amorphous Si2N2O surface carrying 1.7 × 10¹⁴ NH2, 3.4 × 10¹⁴ OH and 3.4 × 10¹⁴ NH per cm², band of the O-H stretch of hydrogen-bonded OH bonded to Si (the higher in wavenumber of 2 such; one mode per cell), A_cell = 1.2 nm² by rev-vdW-DF2 (remark: not checked against measurements; one small patch, and a learned potential made the glass) => infrared intensity I⊥ (per cell, field perpendicular to the surface plane) 11 km/mol
InSb (F-43m, no. 216), antiphase boundary on (110), after shear displacement parallel to the boundary plane, starting from the ideal structure by HSE06 on r2SCAN geometries (remark: not checked against measurements; the cell has little or no gap) => fault energy per unit area 227 mJ/m²